Calculated properties

r2SCAN+rVV10 gives Ba2AuGaN [P2_1/m] a cell volume per atom of 26 Å³ per atom. r2SCAN+U gives Fe5Ge3O12 [Fdd2] a cell volume per atom of 11 Å³ per atom. r2SCAN meta-GGA gives MgZn6Ga6 [Immm] a cell volume per atom of 17 Å³ per atom. r2SCAN+rVV10 predicts that C13H16O2 [C2] has a cell volume per atom of 9 Å³ per atom.